According to DFT (r2SCAN), an In atom (bonded to 6 O; 2.86 Å from the defect) at interstitial H (charge +1; as a hydroxyl; nearest metals Zn at 2.6 Å, Zn at 2.6 Å, In at 2.8 Å, In at 2.9 Å and Ga at 3.2 Å) in low-density amorphous InGaZnO$_4$ (5.24 g/cm³) (remark: not checked against measurements; a learned potential made the glass; without the cell's charged background, about 0.2 eV higher per unit of positive charge; with the core hole its sign may differ) has an initial-state contribution to the In 1s binding energy shift from the average over In atoms in the defect-free film of -0.43 eV and an initial-state chemical shift of the In 1s XPS binding energy from the same atom's defect-free value of -0.09 eV.